Fe3CoB2 (space group Fmm2, #42) was studied in PET-OMat-S (machine-learned potential), where its volume equals 9.0 Å³/atom.
Mg6S3SeTe2 (space group P3m1, #156) was studied in PET-OMat-S (machine-learned potential), where its volume equals 27.2 Å³/atom.